Computed values

1. RbPaAs$_{2}$ (rubidium protactinium arsenide) (R$\bar{3}$m, No. 166): r2SCAN bulk elastic modulus 42 GPa
2. Al$_{7}$YLaNaC$_{7}$ (P3m1, No. 156): r2SCAN bulk elastic modulus 124 GPa
3. Hf$_{4}$Os$_{5}$Si (hafnium osmium silicide) (P4/mmm, No. 123): r2SCAN bulk elastic modulus 247 GPa
4. SrSm3Si4 (Cmcm): r2SCAN bulk elastic modulus 75 GPa
5. pyrochlore Ta$_{2}$Cd$_{2}$O$_{7}$: r2SCAN+U bulk elastic modulus 174 GPa
6. BiCuO$_{2}$ (bismuth copper oxide) (P2$_{1}$/m, No. 11): r2SCAN+U+rVV10 bulk elastic modulus 54 GPa
7. CoNiAlSi (cobalt nickel aluminum silicide) (F$\bar{4}$3m, No. 216): r2SCAN bulk elastic modulus 202 GPa
8. Hf10Ta2Be4HgSi8Te4 (C2/m): r2SCAN bulk elastic modulus 42 GPa
9. LiMg$_{4}$RhF$_{12}$ (lithium magnesium rhodium fluoride) (Cmm2, No. 35): r2SCAN bulk elastic modulus 93 GPa
10. TiNiB$_{3}$ (titanium nickel boride) (Cmcm, No. 63): r2SCAN bulk elastic modulus 260 GPa
11. Sr2CaO3 (Fddd): r2SCAN bulk elastic modulus 99 GPa
12. Sn$_{7}$CsSe$_{8}$S$_{6}$ (P$\bar{3}$, No. 147): r2SCAN+rVV10 bulk elastic modulus 17 GPa
13. GaCaSiN$_{3}$ (Cc, No. 9): r2SCAN bulk elastic modulus 177 GPa
14. NaBiTeS (P4/nmm): r2SCAN+rVV10 bulk elastic modulus 36 GPa
15. Ti$_{5}$Si$_{5}$Se$_{4}$S (P4/n, No. 85): r2SCAN bulk elastic modulus 70 GPa
16. Nd$_{3}$Rb$_{3}$SeS$_{5}$ (P6$_{3}$, No. 173): r2SCAN bulk elastic modulus 40 GPa